First-principles data

Q: What does DFT (PBEsol) give for Au1 Ni6 Rh1 (No. 123)?
A: The density of states within about 0.2 eV of the Fermi level is 1.480 states/eV per atom, the spin polarisation near the Fermi level is -57.34 % and the largest spin moment on one atom is 0.795 μB.

Q: What does HSE06 hybrid DFT give for Li2BaCrO4 (I-42m)?
A: The bulk modulus is 82 GPa.